First-principles data

- bare Cu(111), full inhibitor layer of hexanethiol (bound by HexSH → C6H13S* + ½ H2), 1.48 nm² cell, 6.1 molecules per nm²: r²SCAN+rVV10 workfunction 2.95 eV
- pseudomorphic Nb on clean Ti-terminated TiN(111), film thickness 1 ML: r²SCAN+rVV10 (remark: the slab's magnetism may be an artefact) electron work function 4.75 eV, min. distance, first deposited layer to substrate titanium atoms 2.79 Å, q_Bader per atom (first layer) -0.41 e, top-layer spin magnetic moment per atom (Hirshfeld, absolute value) 0.32 Bohr magnetons, surface-layer d-band centre with respect to the Fermi level 0.91 eV
- pseudomorphic W on TiN(111), with a full layer of O in the places of the next N, 2 monolayers: r²SCAN+rVV10 (remark: an idealized termination) electron work function 4.45 eV, min. distance, first deposited layer to substrate oxygen atoms 2.16 Å, q_Bader per atom (first layer) 0.34 e, top-layer spin magnetic moment per atom (Hirshfeld, absolute value) 0.00 Bohr magnetons, surface-layer d-band centre with respect to the Fermi level 0.26 eV
- molybdenum phosphide (P-6m2), free-standing 0.84 nm thick (10-10) film, non-symmetric slab, 6 layers of atoms, phosphorus-terminated upper face decorated with ordered chlorine adatoms at an areal density of 9.7 nm⁻²: DFT-r2SCAN (remark: this method missed its lab check on elements' work functions) mean work function φ (upper and lower surfaces) 4.55 eV
- Ru(0001)-(2×2)-O (0.25 ML, hcp sites) after adsorption of 15.9 Cl/nm², 1.01 nm² supercell: rev-vdW-DF2//r²SCAN+rVV10 (remark: a rebuilt layer, which a real surface needn't reach; r2SCAN+rVV10 missed its lab check on level shifts) electron work function 5.93 eV, modification-induced work function change, ΔΦ 0.49 eV
- coherently strained Ru on Pd(100), 3 ML thick: r²SCAN+rVV10 (remark: the slab's magnetism may be an artefact) electron work function 4.75 eV, min. distance, first deposited layer to substrate palladium atoms 2.71 Å, q_Bader per atom (first layer) 0.11 e, top-layer spin magnetic moment per atom (Hirshfeld, absolute value) 1.25 Bohr magnetons, surface-layer d-band centre with respect to the Fermi level -1.42 eV
- (110)-oriented nickel with a clean surface, 0.68 nm² supercell: r²SCAN+rVV10 (remark: its electronic state is in doubt) electron work function 4.31 eV
- nickel monosilicide (Pnma), free-standing 1.11 nm thick (001) film, atomic layers: 16, termination: Si on Ni (both surfaces), as-cut outer layer spacing: 0.59 Å: RPBE on rescaled r²SCAN geometries (remark: this method missed its lab check on elements' work functions) Φ 4.37 eV
- coherently strained Nb on Al(110), film thickness 1 ML: r²SCAN+rVV10 electron work function 4.22 eV, min. distance, first deposited layer to substrate aluminum atoms 2.71 Å, top-layer spin magnetic moment per atom (Hirshfeld, absolute value) 0.68 Bohr magnetons, surface-layer d-band centre with respect to the Fermi level 0.49 eV
- cobalt aluminide (Pm-3m), free-standing 2.4 nm thick (110) film, 12 monolayers: DFT-PBEsol (remark: this method missed its lab check on elements' work functions) Φ 4.95 eV
- clean Pd(111) surface after uptake of 15.3 H atoms/nm², 0.79 nm² supercell: r²SCAN+rVV10 (remark: its electronic state is in doubt; r2SCAN+rVV10's magnetism here may be an artefact; this method missed its lab check on level shifts) electron work function 5.45 eV, modification-induced work function change, ΔΦ 0.19 eV
- one Ru atom on free-standing monolayer graphene with a single C vacancy at 4% biaxial stretching, adsorption minimum, periodically repeated 71-atom sheet: r²SCAN+rVV10 Φ (atom side) 4.24 eV
- one Cr adatom on free-standing graphene with a H-saturated four-atom hole (one C and its three neighbours removed), one H per each of 6 edge atoms, adsorption minimum, periodically repeated 74-atom sheet: r²SCAN+rVV10 Φ (atom side) 4.06 eV
- an adlayer of PhEt on Mo(321), 1.11 nm² cell, PhEt: ethylbenzene: rev-vdW-DF2 φ (coverage 3.6 nm⁻²) 3.20 eV, average QTAIM (Bader) charge per adsorbate at 3.6 nm⁻² -1.08 e
- clean Pt(110) surface after uptake of 2.3 Cl atoms/nm², 0.87 nm² supercell: rev-vdW-DF2//r²SCAN+rVV10 (remark: its electronic state is in doubt; r2SCAN+rVV10 missed its lab check on level shifts; r2SCAN+rVV10's magnetism here may be an artefact) electron work function 5.69 eV, modification-induced work function change, ΔΦ 0.12 eV
- silver (Fm-3m), free-standing 0.78 nm diameter [110] nanowire, 8 atoms per unit cell: DFT-r2SCAN (remark: this method missed its lab check on elements' work functions) Φ 4.30 eV
- iridium (Fm-3m), free-standing 1.16 nm thick (100) film, slab of 6 atomic layers, ordered N adlayer (6.7 atoms/nm²) on the top surface: RPBE on rescaled r²SCAN geometries (remark: this method missed its lab check on elements' work functions) mean work function φ (upper and lower surfaces) 5.39 eV
- pseudomorphically strained Pb thin film on an adsorbate-free ZrN(100) substrate, 3 ML thick: r²SCAN+rVV10 (remark: the program warned about an electronic state) electron work function 4.07 eV, min. distance, first deposited layer to substrate nitrogen atoms 3.21 Å, q_Bader per atom (first layer) -0.18 e, top-layer spin magnetic moment per atom (Hirshfeld, absolute value) 0.00 Bohr magnetons
- niobium (Im-3m), free-standing 1.73 nm diameter [111] nanowire, 37 atoms per unit cell: DFT-r2SCAN (remark: this method missed its lab check on elements' work functions; magnetic here, unlike the bulk, perhaps spuriously) Φ 4.21 eV
- cobalt disilicide (Fm-3m), free-standing 0.61 nm thick (111) film, atomic layers: 6, termination: Si on Co (both surfaces), as-cut outer layer spacing: 0.77 Å, adsorbate: H (ordered, top surface), coverage: 8.2 atoms/nm²: DFT-r2SCAN (remark: this method missed its lab check on elements' work functions) mean work function φ (upper and lower surfaces) 4.77 eV
- CoSi (P213), free-standing 1.31 nm thick (100) film, 24 atomic layers, both faces Co/Si-terminated and cut 0.87 Å above the next Co/Si layer: PBEsol on rescaled r²SCAN geometries (remark: this method missed its lab check on elements' work functions) Φ 4.61 eV
- an adlayer of CH on Si-terminated MnP-type RhSi(011) (axes b < a < c), 1.58 nm² cell: rev-vdW-DF2 φ (coverage 0.6 nm⁻²) 4.73 eV, average QTAIM (Bader) charge per adsorbate at 0.6 nm⁻² -1.29 e
- Co on free-standing pristine graphene under +6% biaxial strain (tensile), adsorption minimum, periodically repeated 72-atom sheet: r²SCAN+rVV10 Φ (atom side) 4.06 eV
- CH3* on Al/Rh-terminated RhAl(110), supercell area of 1.01 nm²: rev-vdW-DF2 (remark: a forced packing, past saturation) φ (coverage 11.9 nm⁻²) 4.07 eV, average QTAIM (Bader) charge per adsorbate at 11.9 nm⁻² -0.33 e